## ordered Hf0.5Zr0.5O2 [Pc], point defect Sr_Hf, net spin 1 μB at charge -1 and 0 μB at charge -2
DFT (r2SCAN) results
remark: one charge is never the lowest (negative U); such barriers missed their lab check, and real ones can be far lower
classical barrier to electron trapping by the defect in charge state -1, from configuration-coordinate curves: 1.03 eV

## monoclinic HfO2 [P21/c], (Ti_Hf + N_i) complex, net spin 0 μB at charge +1 and 1 μB at charge 0, in a metastable form at charge +1
DFT (r2SCAN) results
remark: one charge is never the lowest (negative U); such barriers missed their lab check, and real ones can be far lower
classical barrier to electron trapping by the defect in charge state +1, from configuration-coordinate curves: 1.25 eV
electron capture barrier from Marcus theory (initial charge state +1): 1.32 eV